Calculated properties

bixbyite (Ia-3) Y2O3 with a hydroxylated (111) face carrying bridging OH at an areal density of 3.1 nm⁻², F atom (in C5HF6O2; bonded to C; one of 6 alike) of reacted hexafluoroacetylacetone (enol) (split into C5HF6O2 (on Y) and H (on O)), coverage 0.52 × 10¹⁴ cm⁻² / r²SCAN+rVV10 (remark: other products may be lower) / interatomic distance between bonded F and C atoms 1.34 Å / height above the topmost non-hydrogen atom of the adsorbate-free surface 3.8 Å
a-InGaZnO (In:Ga:Zn = 3:2:1), O atom (bonded to 2 In, 1 Ga and 1 Zn; 3.55 Å from the defect) at interstitial H (charge -1; as H on metal; nearest metals Ga at 1.7 Å, In at 2.1 Å, In at 2.1 Å, In at 2.9 Å and Ga at 3.2 Å) / LAK on r²SCAN geometries (remark: such values missed their lab check; a learned potential made the glass; usually not the lowest form at this charge) / ¹⁷O quadrupolar coupling constant C_Q 2.56 MHz
amorphous In-Ga-Zn oxide (In:Ga:Zn = 2:1:1), O atom (bonded to 2 In and 2 Zn; 3.05 Å from the defect) at an O vacancy (charge 0; the missing O was bonded to 3 In and 1 Zn; nearest metals In at 1.8 Å, Zn at 2.1 Å, In at 2.3 Å, In at 2.3 Å and Ga at 3.3 Å) / LAK on r²SCAN geometries (remark: such values missed their lab check; a learned potential made the glass; the sign means little, as η is near 1) / ¹⁷O quadrupolar coupling constant C_Q -2.01 MHz
ZrO2:Pr (Pca2₁, 12.5% cation-site substitution, 3.12% of O sites vacant for charge balance), zero external stress, one Zr28Pr4O62 SQS supercell, one domain, index 1 for the long axis and 3 for the polar axis, pointing along P relative to fluorite / DFT-PBEsol (remark: not checked against measurements; the polar phase is strongly distorted) / piezoelectric stress coefficient e33 -0.01 C/m² / piezoelectric stress coefficient e31 0.19 C/m² / piezoelectric stress coefficient e32 -0.51 C/m² / piezoelectric stress coefficient e15 0.23 C/m² / piezoelectric stress coefficient e24 0.91 C/m²
Ni on W's site beside an adatom of H in free-standing monolayer 2H-WSe2 / DFT-HSE06 (remark: such sites, shapes and spins missed their lab check) / nearest-neighbour Ni–Se distance in charge state -1 2.30 Å / Bader net charge on nickel in charge state -1 0.33 e / nearest-neighbour H–Se distance in charge state -1 1.49 Å / H height above the top atomic layer in charge state -1 1.17 Å / Bader net charge on hydrogen in charge state -1 -0.11 e / nearest-neighbour Ni–Se distance in charge state -2 2.31 Å
GaN (gallium(III) nitride) (P6_3mc, no. 186), cleavage fracture along a (10-10) sheet of Cu_i defects, wurtzite-type, 1 Cu per 4 planar primitive cells (1.51 at./nm²), electrically neutral cell, fracture through the 1.84 Å gap between atomic planes, Ga and N in the outermost layer of each face / DFT-r2SCAN (remark: not checked against measurements) / change in relaxed work of separation per Cu atom (bulk-to-surface segregation energy, negative if embrittling) -4.25 eV / relaxed (W_sep − W_sep,pure)/W_sep,pure -27.7 % / relaxed work of separation W_sep (both surfaces combined) 2.68 J m-2
H-covered Ge(111) with one adatom bound to each topmost Ge, etch step (*Ge)GeBr3 → *GeBr + GeBr2(g) (GeBr2 leaving), simulation box with 1.25 nm² in-plane area / rev-vdW-DF2//r²SCAN+rVV10 (remark: r2SCAN+rVV10 missed its lab check on desorption) / reaction energy to separated products 0.82 eV
zinc-blende SiGe, pair made of phosphorus on the germanium site and an oxygen interstitial, an ordered alloy, charge 0, spin 1/2, about Cs symmetry, nucleus: O with 1 P at 1.59 Å and 1 Si at 1.64 Å, part of the defect, 1.59 Å from the atom with the most spin / r²SCAN on HSE06 geometries (remark: this charge is never the stable one; probably depends on the cell's size; sensitive to the k-mesh) / ¹⁷O quadrupolar coupling constant C_Q -7.75 MHz / Voronoi spin population of the atom 0.026 electrons
InGaZnO4 (P2/m), F on O's site next to interstitial F, with its cations ordered, on the O site with 2 Ga + 2 Zn neighbours at a mean 1.99 Å, net spin 1 μB at charge +1 and 0 μB at charge 0 / DFT-r2SCAN (remark: one charge would lose its carrier to a band; from an extrapolated curve; such barriers missed their lab check, and real ones can be far lower) / classical thermal barrier for electron capture from the 1D configuration-coordinate model, starting charge state +1 1.23 eV / non-radiative electron-capture barrier by Marcus theory, starting from charge state +1 1.77 eV / classical hole-capture energy barrier from the crossing of the configuration-coordinate curves, initial charge 0 0.17 eV / hole capture barrier from Marcus theory (initial charge state 0) 0.17 eV
diffusive transport of carbon in the bulk of rhodium / RPBE+D4 (remark: the same calculation in r2SCAN missed its lab check) / activation energy of diffusion, E_a, with any defect formation energy included 1.83 eV
Sn(C2H3N3)2(H2O)3²⁺ (aq), roughly square pyramidal, singlet, ligand bound by 2 ring N, protonated at ring N ×2; ligand, in any protonation state: 1,2,4-triazole / B3LYP-D4/C-PCM with no outer waters / maximum harmonic vibrational wavenumber 3838 cm⁻¹
Ti-site Li in amorphous TiSi, mean value over the sites sampled / DFT-r2SCAN (remark: a learned potential made the glass) / Bader effective charge of Li, positive for electron loss 0.85 e / Bader region volume of the Li atom 3.3 Å^3 / local magnetic moment of Li 0 Bohr magnetons / d_NN of Li 2.54 Å
fourth transition state in the aqueous cleavage of the Si-O bond of Si(OSiH3)F2-OSiH3 (a cluster model of SiO2) by acid hydrolysis with H3O⁺, 1 further explicit water, etchant at 1 mol/L, associative path; at this point: Si-O breaks / B3LYP-D4/C-PCM / Si–O_LG distance (LG: leaving group) 2.223 Å / magnitude of the imaginary wavenumber 143 cm⁻¹
rutile titania (P4_2/mnm, no. 136), cobalt on the titanium site, Q = +2, S = 3/2, point group ~Cs / r²SCAN on HSE06 geometries (remark: a lower, rearranged state exists) / total spin-up minus spin-down population of the Co atoms 0.74 electrons / total spin-up minus spin-down population of the O atoms 2.39 electrons / total spin-up minus spin-down population of the Ti atoms -0.13 electrons
a-SiO2 (4.1 OH/nm²), band of the Si-O stretch of OH bonded to Si (mixed with the Si-O stretch of O bonded to Ru and Si; the higher in wavenumber of 2 such; one mode per cell) at the reacting site before the step O-H* + O-Ru(EtCp)* → (O)2Ru* + EtCpH (earlier: Ru(EtCp)(dmpd) binds at O-H and loses dmpd as Hdmpd; dmpd = 2,4-dimethylpentadienyl), computational cell 1.5 nm² in area / DFT-PBEsol (remark: not checked against measurements; one small patch, and a learned potential made the glass; rough, from few k-points) / IR band intensity per simulation cell (sum over both field directions parallel to the surface) 40 km/mol
free-standing 4-cation-layer (0001) slab of hexagonal P-3m1 La2O3, hkl for a 3.9 × 3.9 × 6.1 Å cell, 2×2 in-plane cell, +3 HCl per face per 53 Å² / r²SCAN+rVV10 (remark: not checked against measurements; the film left that phase as it relaxed, and what it became depends on the search; the phase may yet survive in DFT; sensitive to the arrangement of H; the k-mesh can miss a band edge) / ionization energy of the surface with the higher vacuum level 6.77 eV / IP (surface with the lower vacuum level) 6.67 eV / E_vac − E_CBM at the surface with the higher vacuum level 2.91 eV / electron affinity of the surface with the lower vacuum level 2.81 eV / calculated bandgap (counting any surface states) 3.86 eV
a-InGaZnO (In:Ga:Zn = 1:3:2), H atom (of a hydroxyl; nearest O at 0.975 and 2.15 Å; its O has Ga at 1.87 Å (which has 4 O), In at 2.20 Å (5 O)) at interstitial H (charge +1; as a hydroxyl; nearest metals Ga at 2.4 Å, In at 2.6 Å, Ga at 2.7 Å, Zn at 2.9 Å and Ga at 3.2 Å) / DFT-r2SCAN (remark: such values missed their lab check, which had only other elements; a learned potential made the glass) / ²H C_Q 0.265 MHz / asymmetry parameter η of the electric field gradient tensor 0.06
the reaction cyclo[CH(SiCl)CHCHCHCH]* → (Cp)* + SiCl* on Mo/Si-terminated tetragonal MoSi2(110) / harmonic transition-state theory on optB88-vdW//rev-vdW-DF2 (remark: the same calculation in rev-vdW-DF2 missed its lab check on barriers) / log10 k_f(200 °C) in s⁻¹ 5.3 / log10 k_f(300 °C) in s⁻¹ 6.8 / log10 k_f(400 °C) in s⁻¹ 7.8 / log10 k_b (s⁻¹ per site, unit coverages) at 300 °C 8.7
tetragonal STO (I4/mcm, no. 140), gold on the titanium site, charge +1, atom: Au with 6 O at 1.98 Å, part of the defect / HSE06 ΔSCF on r²SCAN geometries (remark: such values missed their lab check, which had only other elements; the frozen core may make Au's shifts too large) / ΔE_B(Au 4f) relative to Au_Ti (q = -3) 4.96 eV
Se-site-doped 2H-MoSe2 (P63/mmc) with an atomic ratio Br/(Se + Br) of 2.08% (6.7×10²⁰ cm⁻³), periodically doped bulk layered solid, neutral dopants, cell held at the pristine r2SCAN+rVV10 size and shape, no spin-orbit interaction / LAK on r²SCAN+rVV10 geometries (remark: not checked against measurements) / doping-induced shift of the lowest level of the split conduction band edge -0.124 eV / CB-edge spectral weight in the lowest split level 44 % / doping-induced shift of the second-lowest level of the split conduction band edge -0.014 eV / spectral weight of the second-lowest level formed by splitting of the conduction band edge E_c 44 %
adsorbate-free Ru(0001), band of the rock of CH3 bonded to N (mixed with the Ta-N stretch of N bonded to two C, Ru and Ta; the 4th highest in wavenumber of 4 such; one mode per cell) at the reacting site after the step Ta(NMe2)5 → Ta(NMe2)4* + NMe2*, computational cell 1.0 nm² in area / rev-vdW-DF2 (remark: not checked against measurements; the product may have lower forms) / out-of-plane IR intensity per cell 0.2 km/mol
vitreous CaMgSi2O6, reaction Ca-O + H2 → Ca-H + H-O of one molecule with one Ca-O bond, minimum from a search over such bonds / rev-vdW-DF2 on r²SCAN+rVV10 geometries (remark: barely checked against measurements; a learned potential made the glass; probably about 0.2 eV too low, to judge by coupled cluster on molecules; the search is unsure in glasses with a metal; the attacked bond doesn't fully break) / energy of the activated complex relative to the free gas and the bare glass 0.99 eV
monolayer NbOFCl (NbOI2 type, ordered Cl/F bridges, metals paired across the chlorine bridges), second-lowest form kept from a search in a 2×1 cell, on the polar form's lattice, space group P2/m / r²SCAN+rVV10 (remark: not checked against measurements; only roughly relaxed, and may have returned to the polar or another known form) / relative energy vs. the polar state -5 meV per 8-atom cell / magnitude of the potential step across it 0.00 V / distance between the top and bottom atomic planes 3.90 Å
isolated Ni adatom at the B-type step (triangular microfacet) on Al(111) / RPBE (remark: the same calculation in r2SCAN+rVV10 missed its lab check on barriers; the adatom is metastable, as it's lower once it enters or rearranges the surface) / diffusion barrier for hops on the terrace above the step 0.132 eV / E_d for hopping along the lower side of the step edge 0.477 eV / step-down diffusion barrier via the hopping mechanism, relative to the upper-edge site 0.404 eV / Ehrlich–Schwöbel barrier via hopping (saddle-point energy at the step minus that on the terrace) 0.307 eV / E_a for step descent by exchange (initial state at the upper step edge) 0.025 eV / additional step-edge barrier for exchange descent, taken as descent saddle energy minus terrace saddle energy -0.071 eV